We ran r²SCAN+rVV10 on one N2 molecule in amorphous Al2O3 (at one cell's lowest site, centred 2.16 Å from the nearest atom of the undisturbed glass, closest contact N to O 2.36 Å) (remark: not checked against measurements; a learned potential made the glass; for the intact gas, which may also react with the glass) and found that its solution energy (from the free gas, negative if bound) is 0.90 eV and its zero-point correction to the solution energy is 0.06 eV.

When Cl bound to the Cu vacancy in Al2Cu [I4/mcm] (Cl with 4 Al and 2 Cu neighbors, one Al having left its site to become an antisite on the Cu sublattice, including vacancy formation, Cl from HCl with H2 as by-product, Cu chemical potential from pure Cu) is calculated with r²SCAN+rVV10 on rescaled r²SCAN geometries (remark: not checked against measurements), the solution energy (without zero-point energy) is 2.51 eV and the solution energy (with zero-point energy from r2SCAN) is 2.50 eV.

We ran DFT (r2SCAN) on an extra W atom in amorphous Ti38B25N37 (relaxed from the largest voids, mean over sites) (remark: not checked against measurements; a learned potential made the glass; the glass settled further at some sites) and found that its solution energy (against bulk W) is 0.90 eV.

When S at a vacancy trap site in Cu [Fm-3m] (vacancy creation plus S insertion from a S2 gas reservoir, S–Cu coordination number 12) is calculated with r²SCAN+rVV10 on rescaled r²SCAN geometries (remark: not checked against measurements), the solution energy (without zero-point energy) is -0.08 eV and the solution energy (with zero-point energy from r2SCAN) is -0.08 eV.